DD-PBE0 on HSE06 geometries gives the F_O-Al_Hf associate in ferroelectric orthorhombic hafnium oxide (charge +1, spin 1/2, on the O site with 3 Hf at a mean 2.10 Å, about C1 symmetry, nucleus: Hf with 7 O at 2.01 to 2.55 Å, 2.55 Å from the atom with the most spin) (remark: a lower, rearranged state exists; the electron may be partly the host's own) a net unpaired spin inside the atomic Voronoi polyhedron of -0.001 electrons.

r²SCAN predicts that a freestanding nanowire (growth direction [110], diameter 1.94 nm) of cobalt disilicide in Fm-3m (wire stoichiometry Co30Si59, 89 atoms in the 1D unit cell) (remark: not checked against measurements) has an E − E_bulk per atom (0 K, μ of excess atoms set to that of metallic Co) of 0.329 eV per atom and a nominal-area surface energy γ (0 K, excess atoms at the chemical potential of bulk Co metal) of 2.05 J m⁻².